DFT results

SnAg₂Cl₆ [R3̄], -2% biaxial strain in the (0001) plane; PET-OMAD-S+D3(BJ) (machine-learned potential); volume per atom 22 A^3/atom
IrLa₄O₇ [C2/m]; DFT (r2SCAN); volume per atom 16 A^3/atom